Computed values

With r2SCAN, we obtain for Ta4Nb2N3 (space group Cm) (+2% biaxial strain in the (001) plane) an average DOS within approximately ±0.2 eV of the Fermi level of 0.356 states/eV per atom, an energy relative to the unstrained structure of 15.30 meV atom⁻¹ and a mean in-plane normal stress in the tension-positive convention of 9.235 GPa.